First-principles data

1. SnSi2C3 (P3m1), neutral Sn vacancy, 24-atom cell: MS2 (remark: doubtful: the moment doesn't fit the electron count, so bands are partly filled on this k-mesh) total spin magnetic moment of the cell 1.124 Bohr magnetons, maximum spin magnetic moment on a single atom 0.235 Bohr magnetons
2. InGa3N4 (P3m1), neutral missing indium atom, 32-atom cell: DFT (PBEsol) (remark: doubtful: the moment doesn't fit the electron count, so bands are partly filled on this k-mesh) total spin magnetic moment of the cell 2 Bohr magnetons, maximum spin magnetic moment on a single atom 0.346 Bohr magnetons
3. Co4SiGe3 (R3), iron incorporated on the cobalt sublattice (next to 6 Co, 6 Ge and 1 Si), under -1% of biaxial strain in the (0001) plane ({111} on the underlying cubic axes), 25% Fe: vdW-DF-C09 total spin magnetic moment of the cell 1.04 Bohr magnetons, maximum spin magnetic moment on a single atom 0.585 Bohr magnetons
4. 2H-indium monoarsenide, neutral arsenic-on-indium antisite defect, 36-atom cell: HSE06 hybrid DFT total spin magnetic moment of the cell 0.000 Bohr magnetons, maximum spin magnetic moment on a single atom 0.000 Bohr magnetons
5. Si2GeO6 (C2), neutral hydrogen interstitial, 36-atom cell: DFT (PBEsol) total spin magnetic moment of the cell 1 Bohr magnetons
6. WMoS2Se2 (Pm), tantalum incorporated on the molybdenum sublattice (site 2 of 2), 1 in 4: DFT (PBE) (remark: doubtful) total spin magnetic moment of the cell 0.118 Bohr magnetons, maximum spin magnetic moment on a single atom 0.018 Bohr magnetons
7. MoSeTe (P-6m2), Bi substituting for Mo (next to 6 Se), 1 in 8: DFT (PBE) (remark: doubtful) total spin magnetic moment of the cell 0.976 Bohr magnetons, maximum spin magnetic moment on a single atom 0.219 Bohr magnetons
8. calcium boride (Pm-3m), hafnium incorporated on the calcium sublattice, 1 in 8: SCAN (remark: doubtful: the moment doesn't fit the electron count, so bands are partly filled on this k-mesh) total spin magnetic moment of the cell 0.889 Bohr magnetons, maximum spin magnetic moment on a single atom 0.376 Bohr magnetons
9. Cs2PtH6 (Fm-3m), chromium incorporated on the platinum sublattice, 1 in 4: DFT (PBE) total spin magnetic moment of the cell 2.03 Bohr magnetons, maximum spin magnetic moment on a single atom 2.101 Bohr magnetons
10. In2GaAlAs4 (R3m), neutral gallium-on-arsenic antisite defect (next to 1 Al and 3 In), 32-atom cell: r2SCAN meta-GGA (remark: doubtful) total spin magnetic moment of the cell 0.169 Bohr magnetons, maximum spin magnetic moment on a single atom 0.024 Bohr magnetons
11. ScGaZnO4 (R3m), lead incorporated on the scandium sublattice, 1 in 4: DFT (PBEsol) (remark: doubtful) total spin magnetic moment of the cell 0.123 Bohr magnetons, maximum spin magnetic moment on a single atom 0.032 Bohr magnetons
12. Rb2CaZnF6 (P4/mmm), neutral missing fluorine atom (next to 1 Zn), 30-atom cell: PBEsol+D3 (remark: doubtful) total spin magnetic moment of the cell 0.000 Bohr magnetons, maximum spin magnetic moment on a single atom 0.000 Bohr magnetons
13. ScBi2FeO6 (R3), neutral Fe-on-Bi antisite (site 1 of 2), 30-atom cell: DFT (PBE) total spin magnetic moment of the cell 20 Bohr magnetons, maximum spin magnetic moment on a single atom 3.958 Bohr magnetons
14. Ga5AlN6 (P31m), neutral Ga vacancy (site 2 of 2), 36-atom cell: DFT (PBE) (remark: doubtful) total spin magnetic moment of the cell 3.001 Bohr magnetons, maximum spin magnetic moment on a single atom 0.449 Bohr magnetons
15. SnSiO4 (P21), N substituting for O (site 3 of 8), 1 in 16: DFT (PBEsol) (remark: doubtful) total spin magnetic moment of the cell 1 Bohr magnetons
16. Mg4ZnO5 (I4/m), Li substituting for Zn, 1 in 4: HSE06 hybrid DFT (remark: doubtful) total spin magnetic moment of the cell 0.250 Bohr magnetons, maximum spin magnetic moment on a single atom 0.159 Bohr magnetons
17. Li6ZnCl8 (Fm-3m), neutral copper interstitial, 30-atom cell: revTPSS (remark: doubtful) total spin magnetic moment of the cell 0.111 Bohr magnetons, maximum spin magnetic moment on a single atom 0.044 Bohr magnetons
18. CeAuSn (P6_3mc), lanthanum incorporated on the cerium sublattice, 25% La: DFT (PBEsol) total spin magnetic moment of the cell 2.937 Bohr magnetons, maximum spin magnetic moment on a single atom 0.816 Bohr magnetons
19. tetragonal lanthanum orthovanadate (I4_1/amd), nitrogen incorporated on the oxygen sublattice, 12.5% N: DFT-LDA total spin magnetic moment of the cell 1 Bohr magnetons, maximum spin magnetic moment on a single atom 0.846 Bohr magnetons
20. zincblende gallium mononitride (F-43m), iron incorporated on the gallium sublattice, 1 in 16: PBE+U total spin magnetic moment of the cell 5 Bohr magnetons, maximum spin magnetic moment on a single atom 3.649 Bohr magnetons
21. Li2TaNbO6 (R-3), molybdenum incorporated on the niobium sublattice, 1 in 4: DFT (PBE) (remark: doubtful) total spin magnetic moment of the cell 0.333 Bohr magnetons, maximum spin magnetic moment on a single atom 0.246 Bohr magnetons
22. CoAl (R-3m), Ru substituting for Co, 1 in 16: DFT (PBE) (remark: doubtful) total spin magnetic moment of the cell 8.551 Bohr magnetons
23. Cu2GaAlO4 (P-3m1), neutral missing aluminum atom, 32-atom cell: RPBE total spin magnetic moment of the cell 3 Bohr magnetons, maximum spin magnetic moment on a single atom 0.197 Bohr magnetons
24. dimagnesium silicate (Fd-3m), antimony incorporated on the silicon sublattice, 1 in 4: BLYP (remark: doubtful) total spin magnetic moment of the cell 0.375 Bohr magnetons, maximum spin magnetic moment on a single atom 0.095 Bohr magnetons
25. cadmium gallium oxide spinel, neutral cadmium-on-gallium antisite defect, 28-atom cell: DFT (PBEsol) (remark: doubtful) total spin magnetic moment of the cell 0.350 Bohr magnetons, maximum spin magnetic moment on a single atom 0.074 Bohr magnetons
26. willemite-II trisilicon tetranitride (I-43d), neutral missing silicon atom, 28-atom cell: DFT (PBE) total spin magnetic moment of the cell 4 Bohr magnetons, maximum spin magnetic moment on a single atom 0.444 Bohr magnetons
27. SnGeSiN4 (Pm), gallium incorporated on the tin sublattice (site 1 of 2), 1 in 4: HSEsol (remark: doubtful) total spin magnetic moment of the cell 1 Bohr magnetons
28. WMoSe2Te2 (P-6m2), neutral missing tungsten atom, 24-atom cell: DFT-LDA (remark: doubtful: the moment doesn't fit the electron count, so bands are partly filled on this k-mesh) total spin magnetic moment of the cell 0.545 Bohr magnetons, maximum spin magnetic moment on a single atom 0.081 Bohr magnetons
29. In2Ga2AlP5 (R3m), silicon incorporated on the phosphorus sublattice (next to 1 Ga and 3 In), 5% Si: DFT (PBE) (remark: doubtful: the moment doesn't fit the electron count, so bands are partly filled on this k-mesh) total spin magnetic moment of the cell 0.556 Bohr magnetons, maximum spin magnetic moment on a single atom 0.080 Bohr magnetons
30. AlB5N6 (Cm), neutral missing nitrogen atom (site 1 of 6), 36-atom cell: DFT-LDA total spin magnetic moment of the cell 1 Bohr magnetons, maximum spin magnetic moment on a single atom 0.189 Bohr magnetons
31. Pb3Ti2SnO9 (P4mm), neutral Ti vacancy (site 2 of 2), 30-atom cell: r2SCAN meta-GGA (remark: doubtful: the moment doesn't fit the electron count, so bands are partly filled on this k-mesh) total spin magnetic moment of the cell 1.258 Bohr magnetons, maximum spin magnetic moment on a single atom 0.738 Bohr magnetons
32. ZrSn2S4Se2 (P3m1), neutral native tin interstitial, 36-atom cell: r2SCAN+rVV10 total spin magnetic moment of the cell 0.003 Bohr magnetons, maximum spin magnetic moment on a single atom 0.001 Bohr magnetons